Crystal; System; Theory; Remark; EB(Cu 2p3/2) (EF = 0, calibrated to one experimental line) [eV]; ΔEB(Cu 2p3/2) relative to the substrate line [eV]
clean Cu(111); "surface Cu atom (bonded to 9 Cu, and to Cl of the adsorbate; level with the adsorbate-free surface's top heavy atom; one of 9 alike) beside reacted SbCl3 (split into Sb (on Cu) and 3 × Cl (on Cu)), at a coverage of 1.14/nm²"; PBEsol ΔSCF on r2SCAN+rVV10 geometries; "its lab check passed, but had no case like this; other products may be lower"; 932.65; -0.16